[MACE-MPA-0 (machine-learned potential)] VTiB2 (space group P4/mmm, #123): bulk modulus = 238 GPa